Simulation summary

Compound & Symmetry & System & Functional & Remark & Mean in-plane tensile surface stress [N/m] \\
\hline
Cu$_{2}$PSe$_{4}$ & I$\bar{4}$2m, tetragonal & (001)-oriented surface, a half layer of P termination above 2 Se & DFT (r2SCAN) & - & 0.5 \\
Y6Bi5Se & C2/m & (131) surface, ending in Y6Bi5Se over Y6Bi5Se & r²SCAN+rVV10 & - & 1.3 \\
HfNi4P2 & P42/mnm & (211) surface, ending in Ni over NiP & DFT (r2SCAN) & - & 1.7 \\
intermetallic PtGa & P2$_{1}$3, cubic & (110)-oriented surface, Ga termination above PtGa & DFT (r2SCAN) & - & 2.4 \\
TmBi$_{2}$O$_{4}$Cl & P4/mmm, tetragonal & (102)-oriented surface, O termination above O and Bi & DFT (r2SCAN) & 4f levels left out & 1.2 \\
cesium iron oxide Cs$_{5}$FeO$_{4}$ & P2$_{1}$/c, monoclinic & (010)-oriented surface, Cs termination above Cs and Cs & r²SCAN+U+rVV10 & The ionisation energy lies outside the usual range, so it may be wrong & 0.4 \\
calcium titanium oxide CaTi$_{5}$O$_{11}$ & Pnma, orthorhombic & (010)-oriented surface, O termination above O and Ti$_{2}$O & DFT (r2SCAN) & - & 3.9 \\
CsTmSiS4 & #19 & (001) surface plane, Cs-terminated, with S beneath & r²SCAN+rVV10 & - & 0.1 \\